DFT results

crystal & case & functional & remark & log10 of the Eyring rate per bond in s⁻¹ (80 °C, 1 mol/L of etchant) & log10 of the Eyring rate per bond in s⁻¹ (160 °C, 1 mol/L of etchant) \\
\hline
aqueous cleavage of the Ge-O bond of GeH2(GeH3)-OH (a cluster model of germanium) by acid hydrolysis with H3O⁺ & 3 further explicit waters, etchant at 1 mol/L, associative path & LC-ωPBE-D3(BJ)/SMD//B3LYP-D4 & this method missed its lab check; the change with temperature is unreliable; rough, as its top isn't a saddle & 7.1 & 6.6 \\